DFT results

compound & case & functional & dTS(Rh-C), breaking bond [Å] & magnitude of the imaginary frequency at the transition state in the rigid-slab approximation [cm-1] & total net Bader charge of the adsorbed species in the TS geometry [e] & ΔZPE‡ (forward) [eV] \\
\hline
reaction Rh(MeCp)(chd)* → Rh(chd)* + (MeCp)* on Rh(211) precovered with 11.2 H per nm² & 1.78 nm² cell, chd: 1,3-cyclohexadiene & rev-vdW-DF2 & 2.61 & 29 & 0.13 & 0.00 \\